Calculated properties

| formula | system | method | remark | ⁶⁷Zn quadrupole coupling constant (C_Q) [MHz] | η (EFG) |
|---|---|---|---|---|---|
| amorphous InGaZnO$_{4}$ (a-InGaZnO$_{4}$) | Zn atom (bonded to 5 O; 3.77 Å from the defect) at interstitial H (charge +1; as a hydroxyl; nearest metals In at 2.6 Å, In at 2.7 Å, Ga at 3.0 Å, Ga at 3.0 Å and Zn at 3.4 Å) | r2SCAN | such values missed their lab check; a learned potential made the glass; the sign means little, as η is near 1 | 28.1 | 0.92 |